First-principles data

## Cu at the Σ3 (112)[1-10] symmetric tilt grain boundary in bcc Ta, substituting on the most open Ta site, one solute atom per 0.80 nm²
r2SCAN results
remark: this method missed its lab check
E_seg relative to a substitutional site in bulk Ta (negative if bound): -0.04 eV